DFT results

formula & symmetry & system & theory & remark & ZPE-uncorrected E_bind(O_i–vacancy) with attraction taken as positive [eV] & vacancy trap binding energy for the oxygen interstitial (attraction positive, r2SCAN ZPVE included) [eV] \\
\hline
Mo2C & Pbcn, no. 60 & O bound to the Mo vacancy, O with 5 Mo and 2 C neighbors & r2SCAN+rVV10 on rescaled r2SCAN geometries & not checked against measurements; the lowest interstitial has a host atom off its site, which may take a high barrier to reach; in the undisturbed crystal it would dissolve less, bind to vacancies more strongly and perhaps move faster; a lower form may have been missed & 1.21 & 1.24 \\
VSi2 & P6_222, no. 180 & O bound to the Si vacancy, O with 1 Si and 2 V neighbors & r2SCAN+rVV10 on rescaled r2SCAN geometries & not checked against measurements & 2.03 & 2.06 \\